First-principles data

Formula, Symmetry, Theory, Result
K2YIO6, Fm-3m, r2SCAN, "electrons per atom (filled shells, K 3p) 6.0; band centre from the valence band top (filled shells, K 3p) -11.35 eV; electrons per atom (filled shells, Y 4d) 1.3; band centre from the valence band top (filled shells, Y 4d) -3.12 eV; electrons per atom (filled shells, I 5p) 1.4; band centre from the valence band top (filled shells, I 5p) -6.07 eV"
HfRh2Pd, P4/mmm, r2SCAN, states at the Fermi level per eV per atom of its element (Hf 5d) 0.32; states at the Fermi level per eV per atom of its element (Rh 4d) 1.06; states at the Fermi level per eV per atom of its element (Pd 4d) 0.56
Pd4SbP, Cmc21, r2SCAN, absorption of a small sphere in water (400 to 700 nm) 18 μm²/μm³; absorption of a small sphere in water (700 to 1350 nm) 5.0 μm²/μm³
Sr2Mg3Si4, C2/m, r2SCAN, elastic constant (C44) 39.9 GPa; elastic constant (C55) 39.4 GPa; elastic constant (C66) 38.4 GPa; elastic constant (C15) -3.4 GPa; elastic constant (C25) 4.9 GPa; elastic constant (C35) -4.0 GPa
LiFeSi2O6 clinopyroxene, P21/c, r2SCAN+U, bulk over shear modulus 1.40; longitudinal sound speed 7.35 km/s; transverse sound speed 4.44 km/s; mean sound speed 4.91 km/s; Debye temperature 670 K; minimum lattice thermal conductivity 1.9 W/(m K)
Zr2PtZn, P4/mmm, r2SCAN, quadrupole coupling size (Zn) 5.90 MHz; highest NQR line (Zn) 1.77 MHz
Rb2SiOS2, C2/m, r2SCAN+rVV10, mean Bader charge (Rb) 0.83 e; mean Bader charge (Si) 2.99 e; mean Bader charge (O) -1.69 e; mean Bader charge (S) -1.48 e
Rb2Ag2PuTe4, C2/m, r2SCAN+rVV10, nearest neighbours (Ag–Te) 2.81 Å; nearest neighbours (Pu–Te) 3.07 Å; nearest neighbours (Rb–Te) 3.63 Å
Ba3Zn3Si2, Cmcm, r2SCAN, mean Bader basin volume (Ba) 30.2 Å³; mean Bader basin volume (Zn) 26.1 Å³; mean Bader basin volume (Si) 31.0 Å³
TlSbH2Cl8, P-1, r2SCAN+rVV10, electron density of states mass 8.1 m_e; effective density of conduction states at 300 K 5.8e+20 per cm³; distance to the next conduction band 2.44 eV; hole mass 1.6 m_e; hole density of states mass 4.9 m_e; effective density of valence states at 300 K 2.7e+20 per cm³
C6H16Cl2GeP2, C2/c, r2SCAN+rVV10 shifted to the HSE06 gap, refractive index at long wavelengths 1.83; electronic permittivity 3.36; refractive index at 589 nm 1.88; birefringence at long wavelengths 0.076; birefringence at 589 nm 0.088; Abbe number 27
Am5As2O10Cl, C2/m, r2SCAN, energy above hull 1 meV/atom; cohesive energy 5.32 eV/atom; density 9.22 g/cm³; formation energy with spin-orbit coupling -2.752 eV/atom
In2TiTa2S6, C2/m, r2SCAN, colour CIELAB (L*) 67; colour CIELAB (a*) -2; colour CIELAB (b*) 5; colour CIELAB (C*) 6
Ag4Au5Zn, P4/mmm, r2SCAN, permittivity at 633 nm (ε1) -16; permittivity at 633 nm (ε2) 3.1
YCoSi3, I4mm, r2SCAN, colour CIELAB (L*) 80; colour CIELAB (a*) 0.00; colour CIELAB (b*) 1; colour CIELAB (C*) 1
RbNaPu2I8, P2/m, r2SCAN+U, formation energy -1.49 eV/atom